{"compound": "a-InGaZnO4 model prepared by cooling at 3 K/ps", "system": "Ga atom (neighbours O at 1.86, 1.86, 2.10 and 2.12 Å; H at 1.61 Å; nearest metal Zn at 3.09 Å; 1.5 Å from the defect) at an O vacancy holding one H (charge +1; as H on metal; the missing O was bonded to 1 In and 2 Ga; nearest metals Ga at 1.5 Å, Ga at 2.0 Å, In at 2.5 Å, In at 3.2 Å and Ga at 3.6 Å)", "method": "r²SCAN", "remark": "such values missed their lab check; a learned potential made the glass; includes a lasting rearrangement of the glass", "⁷¹Ga quadrupolar coupling constant C_Q [MHz]": 18.8, "ηQ": 0.47}